[DFT-HSE06] NaSr3Ta2O9 (P-3m1): calculated band gap = 0.00 eV
[DFT-r2SCAN] Nb3Al2 (P4/mbm), at 10 GPa: calculated band gap = 0.00 eV
[PBEsol0] lead telluride PbTe (No. 194), uniaxial strain ∥ [0001]: -1%: calculated band gap = 0.82 eV [lab value: unstrained PbTe (Fm-3m): band gap 0.29 eV (bulk)]
[M06-SX] cobalt platinum nickel nitride Co₂PtNiN (No. 123), 10 GPa: calculated band gap = 0.00 eV
[r²SCAN+D4] C9H3Cl2NO2S (C2/c), at 3 GPa: calculated band gap = 2.78 eV
[DFT-r2SCAN] zinc iridium fluoride ZnIrF₆ (No. 163): calculated band gap = 0.37 eV
[DFT-HSE06] ordered Hf₀.₅Zr₀.₅S₀.₂₅Se₁.₇₅ (No. 156), biaxial ε_∥ = -1.5%, (0001) plane: calculated band gap = 0.75 eV
[DFT-HSE06] Au₂ZnSiSe₄ (No. 31), uniaxial strain ∥ [001]: -1%: calculated band gap = 1.79 eV